Calculations on orthorhombic Al2 Ga1 Ir2 Pd1 Ta3 (Amm2, orthorhombic) with MS-PBEl yield a mean density of states in a window of roughly ±0.2 eV centred on EF of 0.487 states/eV per atom. With SCAN+rVV10, we obtain for monoclinic Nb2 Ni1 Pt1 (P2/m, monoclinic) (under biaxial strain of +0.75% in the (001) plane) a mean density of states in a window of roughly ±0.2 eV centred on EF of 0.948 states/eV per atom. With WC, we obtain for rhombohedral Co3 Nb2 Ru1 (R3̄m, rhombohedral) a mean density of states in a window of roughly ±0.2 eV centred on EF of 1.522 states/eV per atom. With r²SCAN, we obtain for SrRhHgGa2 (P4/mmm) a mean density of states in a window of roughly ±0.2 eV centred on EF of 0.554 states/eV per atom. Calculations on B2 MnPd (Pm-3m) (-3% biaxial strain in the (111) plane, other dimensions held) with WC (remark: not the ground state) yield a mean density of states in a window of roughly ±0.2 eV centred on EF of 0.618 states/eV per atom, a spin polarization ratio near the Fermi energy of -57.86 %, a maximum spin magnetic moment on a single atom of 3.694 Bohr magnetons, an elastic strain energy of 34.52 meV/atom and an average in-plane normal stress (+ tensile, − compressive) of -13.26 GPa. Measurements on unstrained MnPd (CuAuI type, P4/mmm) find an ordered moment of 4.4 μB (for Mn, 298 K, neutron diffraction). With AM05, we obtain for Ru4CuAl5 (P4/mmm) (-3% uniaxial strain along [100]) a mean density of states in a window of roughly ±0.2 eV centred on EF of 0.594 states/eV per atom. Calculations on rhombohedral Ag1 Al2 Cu2 Ni3 (R3m, rhombohedral) with r²SCAN yield a mean density of states in a window of roughly ±0.2 eV centred on EF of 0.511 states/eV per atom. With MGGAC, we obtain for monoclinic Se4 Y1 Zr2 (P2/m, monoclinic) a mean density of states in a window of roughly ±0.2 eV centred on EF of 0.534 states/eV per atom.